Pt3La2 (space group No. 43) was studied in r2SCAN meta-GGA, where its reflectivity (450 nm) equals 52 %, its reflectivity (550 nm) equals 51 %, its reflectivity (633 nm) equals 52 % and its reflectivity (650 nm) equals 52 %.

Within r2SCAN meta-GGA, Fe7Cr (space group No. 139) is found to have a reflectivity (450 nm) of 56 %, a reflectivity (550 nm) of 61 %, a reflectivity (633 nm) of 62 % and a reflectivity (650 nm) of 62 %.

Within r2SCAN meta-GGA, HfTa5Mn6 (space group Cmmm) is found to have a reflectivity (450 nm) of 60 %, a reflectivity (550 nm) of 58 %, a reflectivity (633 nm) of 57 % and a reflectivity (650 nm) of 57 %.

NiNb2B2 (space group No. 65) was studied in r2SCAN meta-GGA, where its reflectivity (450 nm) equals 50 %, its reflectivity (550 nm) equals 53 %, its reflectivity (633 nm) equals 52 % and its reflectivity (650 nm) equals 52 %.

Ca3Pd3Ag (space group Cmcm) was studied in r2SCAN meta-GGA, where its reflectivity (450 nm) equals 43 %, its reflectivity (550 nm) equals 53 %, its reflectivity (633 nm) equals 54 % and its reflectivity (650 nm) equals 54 %.

GaCu5 (space group No. 12) was studied in r2SCAN meta-GGA, where its reflectivity (450 nm) equals 48 %, its reflectivity (550 nm) equals 64 %, its reflectivity (633 nm) equals 86 % and its reflectivity (650 nm) equals 89 %.

SnAl3Ag12 (space group No. 123) was studied in r2SCAN meta-GGA, where its reflectivity (450 nm) equals 60 %, its reflectivity (550 nm) equals 78 %, its reflectivity (633 nm) equals 83 % and its reflectivity (650 nm) equals 82 %.

Within r2SCAN meta-GGA, Al4NiCa (space group No. 51) is found to have a reflectivity (450 nm) of 65 %, a reflectivity (550 nm) of 64 %, a reflectivity (633 nm) of 63 % and a reflectivity (650 nm) of 63 %.

Within r2SCAN meta-GGA, Ru2CaB2 (space group No. 139) is found to have a reflectivity (450 nm) of 37 %, a reflectivity (550 nm) of 37 %, a reflectivity (633 nm) of 39 % and a reflectivity (650 nm) of 40 %.

Within r2SCAN meta-GGA, SnFe3 (space group No. 221) is found to have a reflectivity (450 nm) of 48 %, a reflectivity (550 nm) of 63 %, a reflectivity (633 nm) of 66 % and a reflectivity (650 nm) of 66 %.

AlPtMg (space group No. 189) was studied in r2SCAN meta-GGA, where its reflectivity (450 nm) equals 69 %, its reflectivity (550 nm) equals 72 %, its reflectivity (633 nm) equals 71 % and its reflectivity (650 nm) equals 70 %.

Within r2SCAN meta-GGA, Sr2Ir4Sn3Bi (space group P-4m2) is found to have a reflectivity (450 nm) of 40 %, a reflectivity (550 nm) of 52 %, a reflectivity (633 nm) of 59 % and a reflectivity (650 nm) of 61 %.

GaRh2Sc2 (space group No. 71) was studied in r2SCAN meta-GGA, where its reflectivity (450 nm) equals 47 %, its reflectivity (550 nm) equals 44 %, its reflectivity (633 nm) equals 48 % and its reflectivity (650 nm) equals 48 %.

Ga4Pd6Sr (space group No. 187) was studied in r2SCAN meta-GGA, where its reflectivity (450 nm) equals 52 %, its reflectivity (550 nm) equals 53 %, its reflectivity (633 nm) equals 58 % and its reflectivity (650 nm) equals 59 %.

LaCaBr4 (space group No. 15) was studied in r²SCAN+rVV10, where its reflectivity (450 nm) equals 13 %, its reflectivity (550 nm) equals 15 %, its reflectivity (633 nm) equals 20 % and its reflectivity (650 nm) equals 20 %.

Within r2SCAN meta-GGA, Fe4TiSi2 (space group No. 136) is found to have a reflectivity (450 nm) of 55 %, a reflectivity (550 nm) of 58 %, a reflectivity (633 nm) of 59 % and a reflectivity (650 nm) of 59 %.